| Compound | Case | Functional | Remark | Result |
|---|---|---|---|---|
| amorphous TiO2 surface with an OH density of 4.1 nm⁻² | full inhibitor layer of 3-hexyne (bound by hexyne + H* → C6H11*), supercell area 1.46 nm², surface density 2.7 molecules per nm² | r²SCAN+rVV10 | one patch of a glass that a learned potential made; sensitive to the site | mean C-O bond length to the surface 1.36 angstrom; mean C-Ti bond length to the surface 2.56 angstrom; average Bader charge on each molecule's largest adsorbed fragment 0.68 e; difference in cell dipole moment, inhibited minus uninhibited surface (positive if its positive end points outward) 0.78 e Å |
| a-MoO3 surface (4.1 OH nm⁻²) representing the native oxide of molybdenum | inhibitor layer of 3-hexyne (bound by hexyne + H* → C6H11*), supercell area 1.46 nm², surface density 0.7 molecules per nm² | r²SCAN+rVV10 | one patch of a glass that a learned potential made | mean C-O bond length to the surface 1.37 angstrom; average Bader charge on each molecule's largest adsorbed fragment 0.85 e; difference in cell dipole moment, inhibited minus uninhibited surface (positive if its positive end points outward) 0.39 e Å |